DFT results

CaNiSi2 (P63/mmc), -1% uniaxial strain along [0001] | PBEsol+DMFT | largest persistent d-electron local moment in the paramagnet 0.029 μB | maximum instantaneous local moment of a d shell 0.935 μB | effective mass enhancement 1.041
Pd₃Ga (Pm-3m) | PBEsol+DMFT | largest persistent d-electron local moment in the paramagnet 0.051 μB | maximum instantaneous local moment of a d shell 0.721 μB | effective mass enhancement 1.087
CoNi₅ (C2/m) | PBEsol+DMFT | largest persistent d-electron local moment in the paramagnet 1.286 μB | maximum instantaneous local moment of a d shell 1.754 μB | effective mass enhancement 2.523
Hf2Mo3Fe (R-3m), on the lattice of Hf2Mn3Fe | PBEsol+DMFT | largest persistent d-electron local moment in the paramagnet 0.341 μB | maximum instantaneous local moment of a d shell 1.770 μB | effective mass enhancement 1.203